InGaZnO4 (amorphous, low density, 4.75 g/cm³), O atom (bonded to 3 In and 1 Ga; 2.89 Å from the defect) at interstitial H (charge +1; as a hydroxyl; nearest metals Zn at 2.5 Å, In at 2.6 Å, Ga at 2.6 Å, Zn at 2.6 Å and Zn at 2.8 Å)
functional: r2SCAN
remark: such values missed their lab check; a learned potential made the glass; includes a lasting rearrangement of the glass
¹⁷O quadrupole coupling C_Q (eQV_zz/h): 1.08 MHz
η_Q: 0.21